First-principles data

c-Si, Sn_Si-Au_Si associate, charge 0, spin 1/2, about Cs symmetry, nucleus: Si with 4 Si at 2.36 Å, 3.82 Å from the atom with the most spin, mean of 2 alike
functional: HSE
remark: the isotropic part lacks core polarization
smallest-magnitude principal value of the ²⁹Si hyperfine tensor: -16.8 MHz
²⁹Si principal hyperfine coupling constant (intermediate in magnitude): -17.4 MHz
silicon-29 hyperfine interaction along the principal axis of strongest coupling: -29.9 MHz

4H-SiC [P63mc], Al on Si's site next to Al on Si's site, 4H polytype, charge 0, spin 1, on the quasi-cubic site of Si and the quasi-cubic site of Si, about Cs symmetry, nucleus: Si with 4 C at 1.84 to 1.89 Å, 1.84 Å from the atom with the most spin
functional: HSE
remark: the ground state is unsure; probably depends on the cell's size; the isotropic part lacks core polarization
smallest-magnitude principal value of the ²⁹Si hyperfine tensor: 14.0 MHz
²⁹Si principal hyperfine coupling constant (intermediate in magnitude): 15.9 MHz
silicon-29 hyperfine interaction along the principal axis of strongest coupling: 16.0 MHz

α-quartz SiO2 [P3221], Zr on Si's site next to interstitial O, charge +1, spin 1/2, about C1 symmetry, nucleus: Si with 4 O at 1.60 to 1.64 Å, 3.52 Å from the atom with the most spin
functional: HSE
remark: the isotropic part lacks core polarization
smallest-magnitude principal value of the ²⁹Si hyperfine tensor: 0.10 MHz
²⁹Si principal hyperfine coupling constant (intermediate in magnitude): 0.12 MHz
silicon-29 hyperfine interaction along the principal axis of strongest coupling: -0.82 MHz

β-Si₃N₄ [P6₃/m], Ti_Si-Si_N associate, charge +3, spin 1, on the N site with 3 Si at a mean 1.74 Å, about Cs symmetry, nucleus: Si with 4 N at 1.72 to 1.80 Å, 3.67 Å from the atom with the most spin, mean of 2 alike
functional: HSE
remark: the isotropic part lacks core polarization
smallest-magnitude principal value of the ²⁹Si hyperfine tensor: -2.29 MHz
²⁹Si principal hyperfine coupling constant (intermediate in magnitude): -2.39 MHz
silicon-29 hyperfine interaction along the principal axis of strongest coupling: -3.61 MHz